Calculated properties

Crystal  Symmetry  Method  Remark  Result
monoclinic Ag3CuRh2O6  C2/m, No. 12  r2SCAN+U  -  states at the Fermi level 0.20 per eV per atom
trigonal DyHoCBr2  P3m1, No. 156  r2SCAN+rVV10  4f levels left out  energy above hull 0.0 meV/atom; density 7.11 g/cm³
monoclinic Li2CuF5  C2/c, No. 15  r2SCAN  -  net moment 0.00 μB/atom
monoclinic CoIr2Te6  C2/m, No. 12  r2SCAN  -  mean Bader basin volume (Co) 12.8 Å³; mean Bader basin volume (Ir) 20.4 Å³; mean Bader basin volume (Te) 26.5 Å³
triclinic C7H12Cl3CuNO  P-1, No. 2  r2SCAN+rVV10  -  electrons per atom (filled shells, C 2p) 2.8; band centre from the valence band top (filled shells, C 2p) -4.86 eV; electrons per atom (filled shells, O 2p) 5.0; band centre from the valence band top (filled shells, O 2p) -5.24 eV; electrons per atom (filled shells, Cl 3p) 5.6; band centre from the valence band top (filled shells, Cl 3p) -1.65 eV
C21H19P  P1  r2SCAN+rVV10  -  distance to the next valence band 0.48 eV
trigonal BaOs2O6  P-31m, No. 162  r2SCAN  -  energy above hull 36 meV/atom; cohesive energy 5.59 eV/atom; density 7.43 g/cm³; formation energy with spin-orbit coupling -1.674 eV/atom
monoclinic IrSbBr6  C2, No. 5  r2SCAN+rVV10  -  electron mass within layers 2.5 m_e; electron density of states mass 2.2 m_e; effective density of conduction states at 300 K 8.2e+19 per cm³; distance to the next conduction band 0.25 eV; hole mass 1.8 m_e; hole mass within layers 1.9 m_e
trigonal TlPbNpCl6  P-31c, No. 163  r2SCAN+U  -  calculated least direct gap 2.77 eV; calculated band gap with spin-orbit coupling 2.14 eV
hexagonal BaRh6Sb4  P-6m2, No. 187  r2SCAN  -  colour CIELAB (L*) 78; colour CIELAB (a*) -4; colour CIELAB (b*) 8; colour CIELAB (C*) 9
orthorhombic SrLaGaGe  Amm2, No. 38  r2SCAN  -  interband ε2 (0.5 eV) 16; interband ε2 (0.75 eV) 23; interband ε2 (1 eV) 17; interband ε2 (1.25 eV) 17; interband ε2 (1.5 eV) 17; interband ε2 (2 eV) 15
Mg3InGa8  P3m1  r2SCAN  -  states at the Fermi level per eV per atom of its element (In 5s) 0.18; states at the Fermi level per eV per atom of its element (In 5p) 0.28; states at the Fermi level per eV per atom of its element (Ga 4s) 0.099; states at the Fermi level per eV per atom of its element (Ga 4p) 0.30
monoclinic cerium tantalate  P2_1/c, No. 14  r2SCAN+U  -  mean Bader charge (Ce) 2.21 e; mean Bader charge (Ta) 3.03 e; mean Bader charge (O) -1.31 e
cubic Pa3PuO8  Pm-3m, No. 221  r2SCAN  -  net moment 0.58 μB/atom
orthorhombic La2Au3Zn  Fmmm, No. 69  r2SCAN  -  nearest neighbours (Au–Zn) 2.58 Å; nearest neighbours (La–Au) 3.25 Å
monoclinic diborane  P2_1/c, No. 14  r2SCAN+rVV10  -  hole mass (at 17° from [10−1]) 3.3 m_e; hole mass (at 5° from [101]) 5.6 m_e; hole mass (along b) 5.7 m_e